triclinic In₃SbO₇ (P-1, No. 2); r2SCAN; density: 7.14 g/cm³; cohesive energy: 4.43 eV/atom
monoclinic Mn₂Fe₃ (C2/c, No. 15); r2SCAN; density: 6.94 g/cm³; energy above competing phases: 175 meV/atom; cohesive energy: 3.92 eV/atom; states at Fermi level: 0.56 per eV per atom
rhombohedral ZrMoC₂ (R-3m, No. 166); r2SCAN; density: 7.62 g/cm³; energy above competing phases: 103 meV/atom; cohesive energy: 7.12 eV/atom; states at Fermi level: 0.31 per eV per atom
Li3VO4 (I-42m); r2SCAN; density: 2.69 g/cm³; energy above competing phases: 17 meV/atom; cohesive energy: 5.13 eV/atom